DFT results

the reaction MoI4(g) → Mo(s) + 4 I(g) was studied in CCSD(T) with measured sublimation enthalpies, where its 298 K reaction enthalpy equals 4.51 eV.